Computed values

Task: estimate the r²SCAN + T-matrix and Boltzmann transport result for boron at an interstitial site (B$_\text{i}$) in β-silicon carbide (net charge +1 per defect, number density 1 x 10^20/cm^3, scattering by free charge carriers excluded) (remark: this method missed its lab check on dopants that give free carriers; the defect's scattering is probably a little low; may not be converged in the phonon mesh).
Answer: LTC at room temperature with a 20 nm boundary MFP 29.1 W/m-K, LTC at room temperature with a 100 nm boundary MFP 66.3 W/m-K and LTC at room temperature with a 1000 nm boundary MFP 138 W/m-K

Q: What does scalar-relativistic r²SCAN give for the isolated neutral Sc–Kr diatomic system (krypton projectile, scandium target at rest, energies in the laboratory system, classical scattering by the repulsive branch of the lowest state identified) (remark: not checked against measurements)?
A: The nuclear stopping cross section at 286 eV is 564 eV Å², the nuclear stopping cross section at 859 eV is 983 eV Å², the nuclear stopping cross section at 2864 eV is 1600 eV Å² and the nuclear stopping cross section at 8592 eV is 2330 eV Å².